Calculations on the gas-phase dissociation Ru(allyl)2(CO)2⁺ → Ru(allyl)2(CO) + CO⁺ with ωB97M-V//ωB97X-D3(BJ) (remark: not checked against measurements) yield a dissociation energy at 0 K of 8.21 eV.